Simulation summary

We ran TASK on r2SCAN geometries on Zn₂SnO₄ (P₄₁₂₂) with 6.25% of the Zn sites occupied by Al (1.5×10²¹ cm⁻³) (neutral dopants periodically arranged on sites of symmetry 2 with 6-fold oxygen coordination, undoped lattice constants from r2SCAN, SOC omitted) (remark: not checked against measurements) and found that its Fermi energy measured from the bottom of the conduction band for rigid filling of the undoped host bands with as many electrons is 1.286 eV and its Fermi-level density of states N(E_F) for the same number of electrons in rigid host bands is 2.3e+21 per eV per cm³.
We ran HSE06 on r2SCAN geometries on crystalline InGaZnO₄ (R3m) at a substitutional Br doping level of 3.1×10²¹/cm³ (O-site fraction 6.25%) (Ga and Zn in separate layers, periodic neutral dopants, site beside 1 Ga and 3 Zn, undoped r2SCAN lattice, site symmetry 3m, no SOC) (remark: not checked against measurements; the structure may be peculiar to so small a cell; the Fermi level is uncertain) and found that its Fermi level relative to the conduction band minimum is 1.871 eV.
When c-SrTiO₃:Sb (Pm-3m) with Sb_Ti on 12.5% of Ti sites, 2.1×10²¹ cm⁻³ (neutral dopants in a periodic supercell, undoped r2SCAN lattice parameters, without SOC) is calculated with TASK on r2SCAN geometries (remark: not checked against measurements; forms that distort the whole host were lower), the Fermi energy measured from the bottom of the conduction band for rigid filling of the undoped host bands with as many electrons is 0.203 eV and the Fermi-level density of states N(E_F) for the same number of electrons in rigid host bands is 1.7e+22 per eV per cm³.
We ran TASK on r2SCAN geometries on In-site-doped InN (P63mc, [C]/([C]+[In]) = 6.25%, N_C = 2.0×10²¹ cm⁻³) (periodic charge-neutral dopants, lattice of the undoped crystal from r2SCAN, site point group m, no spin-orbit coupling) (remark: not checked against measurements; the host is distorted throughout the cell) and found that its E_F − E_CBM of the pure host at equal electron concentration with a homogeneous compensating background charge is 2.095 eV.
When cubic BN (F-43m) with Sn on 3.12% of the B sites (2.7×10²¹ cm⁻³) (periodic array of neutral dopants, at the undoped r2SCAN lattice, no spin-orbit coupling) is calculated with TASK on r2SCAN geometries (remark: not checked against measurements), the E_F − E_CBM of the pure host at equal electron concentration with a homogeneous compensating background charge is 0.790 eV.
When cubic SiC (3C, F-43m) with 6.25% of the carbon atoms replaced by selenium (3.0×10²¹ cm⁻³) (neutral dopants in a periodic supercell, undoped r2SCAN lattice parameters, without SOC) is calculated with r²SCAN (remark: not checked against measurements), the Fermi energy measured from the bottom of the conduction band for rigid filling of the undoped host bands with as many electrons is 1.404 eV and the Fermi-level density of states N(E_F) for the same number of electrons in rigid host bands is 8.1e+21 per eV per cm³.
When BP (F-43m) with 3.12% of the B atoms replaced by Ge (1.3×10²¹ cm⁻³) (neutral dopants in a periodic supercell, undoped r2SCAN lattice parameters, without SOC) is calculated with TASK on r2SCAN geometries (remark: not checked against measurements), the Fermi energy measured from the bottom of the conduction band for rigid filling of the undoped host bands with as many electrons is 0.318 eV and the Fermi-level density of states N(E_F) for the same number of electrons in rigid host bands is 6.4e+21 per eV per cm³.